DFT results

Within DFT-r2SCAN, the (101) surface of tetragonal CrMnAl (No. 107) (Mn termination above Cr and, on the other side, Al termination above Cr) is found to have a mean surface energy of 1.93 J/m² and a mean tensile surface stress averaged over directions of 1.4 N/m. Within DFT-r2SCAN, the (100) surface of Sc5SiS4 (I4/m) (ending in ScS over ScSi and, on the other side, ending in ScS over ScS, ScS and ScSi) is found to have a mean surface energy of 0.93 J/m² and a mean tensile surface stress averaged over directions of 1.2 N/m. Within DFT-r2SCAN, the (010) surface of orthorhombic Y3Ge7 (No. 65) (Y termination above Ge and, on the other side, 2 Ge termination above YGe) is found to have a mean surface energy of 0.88 J/m² and a mean tensile surface stress averaged over directions of 1.5 N/m. The (011) surface of orthorhombic VMoAs2 (No. 26) (As termination above As and VMo) was studied in DFT-r2SCAN, where its mean surface energy equals 1.30 J/m² and its mean tensile surface stress averaged over directions equals 2.9 N/m. The (10-11) surface of trigonal Ca9Sn3N2 (No. 164) (Ca6N2 termination above Ca and, on the other side, Ca termination above CaSn3) was studied in DFT-r2SCAN, where its mean surface energy equals 0.83 J/m² and its mean tensile surface stress averaged over directions equals 0.0 N/m. The (111) surface of cubic Sr2CrReO6 (No. 225) (SrO3 termination above Re and, on the other side, Cr termination above SrO3) was studied in DFT-r2SCAN, where its mean surface energy equals 1.62 J/m² and its mean tensile surface stress averaged over directions equals -1.0 N/m. The (101) surface of anti-Ruddlesden–Popper Ba4As2O (No. 139) (BaO termination above Ba and, on the other side, Ba termination above As) was studied in r2SCAN+rVV10, where its mean surface energy equals 0.56 J/m² and its mean tensile surface stress averaged over directions equals 0.5 N/m. The (10-10) surface of hexagonal Ca2Ni12P7 (No. 174) (NiP termination above Ni and, on the other side, Ni termination above P and Ca) was studied in DFT-r2SCAN, where its mean surface energy equals 1.16 J/m² and its mean tensile surface stress averaged over directions equals 0.9 N/m.